- Pr3Co7B2 [P63/mmc]: PBE lattice constant a 5.171 Å, lattice parameter c 14.38 Å
- orthorhombic Ba2PbTiO6 [#25], -3.6% uniaxial deformation along [100], cell otherwise fixed: PBEsol effective mass of electrons 0.28 mₑ
- monoclinic ordered In0.25Ga0.5Al0.25P [#6]: PBE lattice constant a 6.518 Å, b lattice parameter 3.956 Å, lattice parameter c 6.873 Å, density ρ 3.796 g cm⁻³, average nearest-neighbor distance 2.402 Å, ∠(a, c) of the conventional cell 90.07 °
- monoclinic GeSi2O6 [#5], (001)-plane biaxial strain: +0.5%: CHGNet 0.3.0+D3(BJ) (machine-learned potential) strain energy Es 0.135 meV/atom, direction-averaged in-plane stress σip (positive for tension) 0.317 GPa
- orthorhombic ordered SrHf0.5Ti0.5O3 [#38], (010)-plane biaxial strain: -2.4%: r2SCAN (remark: doubtful) effective mass of electrons 1.47 mₑ
- monoclinic Cu2CrMnO4 [#15]: PBE+U total magnetic moment per atom 0.88 Bohr magnetons per atom
- Na6O2BrI [P4/mmm], +0.5% biaxial strain in the (100) plane: rSCAN theoretical minimum direct band gap 2.420 eV
- orthorhombic CoPdF4 [#65]: PBE density ρ 5.022 g cm⁻³, average nearest-neighbor distance 2.050 Å, lattice constant a 6.997 Å, b lattice parameter 7.016 Å, mean distance d_avg of the 6 nearest atoms from the Pd site 2.226 Å
- orthorhombic CaMgMnO4 [#42]: PBEsol maximum local spin moment 2.490 μB
- Ti3TlC [Pm-3m]: PBEsol formation energy from the elements -0.54 eV/atom
- orthorhombic ordered PbHf0.5Zr0.5S3 [#25]: PBE atomic volume 26.3 Å3/atom
- orthorhombic ordered CdS0.5Se0.5 [#24], +2% (001) biaxial strain, out-of-plane dimension fixed: HSE06@PBE theoretical band gap 1.44 eV
- ordered MoSe1.5Te0.5, atomically thin sheet: PBE (remark: doubtful) CBM depth below vacuum 3.63 eV
- GaInAsSb [P3m1], +1.5% biaxial strain in the (0001) plane, other dimensions held: PET-OMAD-S (machine-learned potential) strain energy Es 4.384 meV/atom, direction-averaged in-plane stress σip (positive for tension) 1.611 GPa
- trigonal MgGeN2 [#156]: r2SCAN lattice constant a 3.209 Å, lattice parameter c 5.353 Å, density ρ 4.347 g cm⁻³, average nearest-neighbor distance 1.873 Å; vs experiment: MgGeN2 (Pna21): density = 4.41 g/cm³ (X-ray density, X-ray powder diffraction)
- trigonal W2MoO9 [#164]: PBEsol formation energy from the elements -2.11 eV/atom